Computed values

- ZnB9N (R-3m), (0001) face, Zn-terminated, with 3 B beneath, from the bulk band edges: r²SCAN E<sub>vac</sub> − E<sub>CBM</sub> 4.27 eV
- SrCaSn(PO4)2 (P21/m), (001) surface, ending in Sn over O, from the bulk band edges: r²SCAN E<sub>vac</sub> − E<sub>CBM</sub> 1.19 eV
- Ba<sub>3</sub>Ta<sub>2</sub>VO<sub>9</sub>(0001) slab (P-3m1, No. 164), a half layer of V termination above Ba, from the bulk band edges: HSE06 E<sub>vac</sub> − E<sub>CBM</sub> 0.89 eV
- mullite-type Bi<sub>2</sub>Ga<sub>2</sub>Al<sub>2</sub>O<sub>9</sub>(010) slab, Bi (out of BiGa) termination above 2 O, Ga (out of BiGa) and O, from the bulk band edges: HSE06 E<sub>vac</sub> − E<sub>CBM</sub> 2.66 eV
- InAl<sub>2</sub>Sb<sub>3</sub>(010) slab (Cc, No. 9), InAlSb<sub>2</sub> termination above Al<sub>2</sub>Sb<sub>2</sub>, from the bulk band edges: HSE06 E<sub>vac</sub> − E<sub>CBM</sub> 3.46 eV
- copper silver sulfide (AgCuS) (Pnma, No. 62), (001) slab, S termination above Ag, from the bulk band edges: r²SCAN E<sub>vac</sub> − E<sub>CBM</sub> 4.59 eV
- K(H<sub>2</sub>SO<sub>4</sub>)(HSO<sub>4</sub>) (P2<sub>1</sub>/c, No. 14), (010) slab, O termination above a half layer of S<sub>2</sub>O<sub>4</sub>, H, H, O and HO, from the bulk band edges: r²SCAN E<sub>vac</sub> − E<sub>CBM</sub> 2.22 eV
- CuTaS<sub>3</sub>(102) slab (Pnma, No. 62), Cu termination above S, S, S, Ta, Ta, S and Cu, from the bulk band edges: r²SCAN E<sub>vac</sub> − E<sub>CBM</sub> 4.66 eV